Simulation summary

optB88-vdW//rev-vdW-DF2 predicts that c-[C(CHC)CH(O)CCHCHCH]* + O* → c-[C(CHC)CCHCHCCH(O)]* + OH* on Ru(10-15) (remark: not checked against measurements) has a ΔE_rxn (species adsorbed separately) of 0.54 eV.
RPBE//rev-vdW-DF2 gives CH3C(CH2)(CH3)N adsorbed on Si-terminated Mo3Si(110) (remark: the same calculation in rev-vdW-DF2 missed its lab check) a ΔE_form with CH4, NH3 and H2 gases as the energy reference of 3.99 eV.
transition-state theory on r²SCAN+rVV10 predicts that Mo(CO)6 adsorbed on a full inhibitor layer of benzenethiol (bound by PhSH → C6H5* + S* + ½ H2; 2.0 per nm²), less one molecule per cell, on clean W(110) (in-plane cell area 1.48 nm²) (remark: not checked against measurements; with estimated vibrations) has a log10 of the rate coefficient for molecular desorption in s⁻¹ at 150 °C of 11.5.
ωB97M-V/C-PCM//B3LYP-D4 gives the aqueous oxidation of the Si-H bond of Si(OH)F2-H by peracetic acid (3 further explicit waters, etchant at 1 mol/L, multistep oxidation) (remark: this method missed its lab check) a Gibbs free energy of association of the separated reactants into the reactant complex at 25 °C of 30.6 kJ mol⁻¹, a G_rel of the Si–O bond-forming, H-transfer transition state TS1 (25 °C, zero at separated reactants) of 44.0 kJ mol⁻¹, a Gibbs free energy at 25 °C of adduct intermediate Int1 referenced to the infinitely separated reactants of 43.7 kJ mol⁻¹, a second-intermediate free energy referenced to the free reactants (adduct, 25 °C) of 41.5 kJ mol⁻¹, a free-energy change at 25 °C on going from the isolated reactants to the third transition state (formation of the Si-O bond) of 61.1 kJ mol⁻¹ and a ΔG(separated reactants → adduct IM3) at 25 °C of 28.3 kJ mol⁻¹.
DFT-r2SCAN predicts that a Zn atom (bonded to 4 O; 3.98 Å from the defect) at an O vacancy holding two H (charge 0; as two H on metals; the missing O was bonded to 2 Ga and 1 Zn; nearest metals Ga at 1.7 Å, Ga at 1.9 Å, Zn at 2.0 Å, Zn at 3.8 Å and In at 3.9 Å) in am-InGaZnO4 (remark: not checked against measurements; a learned potential made the glass; with the core hole its sign may differ) has a Zn 1s BE shift (initial state only) vs. mean Zn BE of the defect-free film of -0.18 eV and an initial-state ΔBE(Zn 1s) vs. the same atom without the defect of -0.06 eV.
HSE06 on r²SCAN geometries predicts that an O atom (bonded to 2 In and 1 Ga; 2.73 Å from the defect) at interstitial H (charge -1; as H on metal; nearest metals Ga at 1.6 Å, In at 2.1 Å, Ga at 2.9 Å, Ga at 3.3 Å and Ga at 3.7 Å) in amorphous 2:1:1 indium-gallium-zinc oxide (remark: such values missed their lab check; a learned potential made the glass; usually not the lowest form at this charge; includes a lasting rearrangement of the glass) has an oxygen-17 quadrupolar coupling C_Q of 5.53 MHz.
r²SCAN+rVV10 predicts that Mn single atom + V_Se(top) in free-standing InSe monolayer (relaxed adsorption geometry, approach from above) has a net atomic charge of Mn from Bader analysis of 0.70 e, a site-projected moment of Mn (Hirshfeld scheme) of 3.99 Bohr magnetons, a net magnetic moment (spin) of 3 Bohr magnetons, a closest Mn–Se distance of 2.44 Å and a closest Mn–In distance of 2.65 Å.
r²SCAN+rVV10 gives the reaction GeH3SiH3(g) + H* → SiH3* + GeH4(g) (exchange with a surface group; the molecule's Si atom gives one of its own H atoms to the leaving group, and takes the surface's) at a surface Si atom on Si(110) with hydrogen termination (A_cell = 1.25 nm²) a length of the new Si-Si bond in the product of 2.36 Å and a Si–H interatomic distance for the new bond in the product structure of 1.48 Å.
ωB97X-D3(BJ) predicts that gaseous CuCl(NMe3)⁺ (doublet, cation of: chloro(trimethylamine)copper) has a R_Cu–Cl of 2.044 Å, a R_Cu–N of 1.917 Å and a bond angle ∠(Cl–Cu–N) of 149 degrees.
ωB97X-D3(BJ) predicts that gaseous IO2⁺ (singlet, cation of: iodine dioxide) has a ZPE of 0.113 eV.
PBE0-D3(BJ)//ωB97X-D3(BJ) gives the gas-phase ion-pair formation e⁻ + Ti(OMe)4(OH2) → Ti(OMe)3(OH2)⁺ + OCH3⁻ + e⁻ (remark: not checked against measurements) a thermochemical threshold at 0 K of 7.64 eV.
scalar-relativistic LDA predicts that an isolated Mg⁰–S⁰ atom pair (lowest-lying state found, unrestricted orbitals) (remark: unlike r2SCAN's) has a net number of unpaired electrons at 0.125 Å of 2, a net number of unpaired electrons at 0.15 Å of 2 and a net number of unpaired electrons at 0.3 Å of 2.